Q: What does PBEsol give for Pb1 S2 Se2 Si1 in C2 (remark: without LO-TO splitting)?
A: The highest optical phonon frequency at Γ is 528 1/cm.

Task: estimate the HSE06 result for Pt7Pd in Fm-3m (remark: doubtful).
Answer: density of electronic states g(E) within roughly 0.2 eV on either side of the Fermi level 1.208 states/eV per atom

Task: estimate the v2-sregTM result for Ni2 O4 Pb1 in Fd-3m.
Answer: magnetization M 0.56 Bohr magnetons per atom

Q: What does PBEsol give for Cu2 Ge1 Se1 Te2 in Cm?
A: The volume per atom is 24.4 Å³/atom.

Q: What does PBEsol give for Cd3S2Se in C2/c?
A: The heat of formation is -0.53 eV atom⁻¹.

Task: estimate the WC result for Au1 In1 Mg2 in Cmmm.
Answer: density of electronic states g(E) within roughly 0.2 eV on either side of the Fermi level 0.287 states/eV per atom and mean magnitude of the group velocity on the Fermi surface 10.62 10⁵ m/s

Q: What does PET-OMat-S+D3(BJ) (machine-learned potential) give for ZnIn3AsTe4 in P1?
A: The arithmetic mean of the Voigt and Reuss shear moduli is 17.82 GPa, the Young's modulus (Voigt–Reuss–Hill average) is 45.12 GPa, the polycrystalline Poisson's ratio ν (Hill average) is 0.266, the polycrystalline longitudinal sound velocity is 3.119 km s⁻¹, the shear sound speed (polycrystalline) is 1.760 km s⁻¹ and the Debye characteristic temperature from elastic data is 183.7 K.

Q: What does PBEsol give for ordered LiAlS₀.₅Se₁.₅ in C2?
A: The harmonic mean of the directional hole effective masses is 0.595 m0, the arithmetic mean of the Voigt and Reuss shear moduli is 18.06 GPa, the Young's modulus (Voigt–Reuss–Hill average) is 47.29 GPa, the polycrystalline Poisson's ratio ν (Hill average) is 0.309 and the polycrystalline longitudinal sound velocity is 4.534 km s⁻¹.